| formula | space group | system | functional | lowest q = 0 optical phonon frequency ν_opt (minus sign if imaginary) [cm-1] |
|---|---|---|---|---|
| Hf2SnS2Se4 | P3m1 | +3% biaxial strain in the (0001) plane, other dimensions held | rVV10 | 14.98 |